Calculated properties

formula & space group & functional & mean distance from Si to its 8 nearest neighbours [Å] & mean distance from Ge to its 8 nearest neighbours [Å] \\
\hline
Co$_{6}$SiGe$_{3}$ & Cm & r²SCAN & 2.329 & 2.373 \\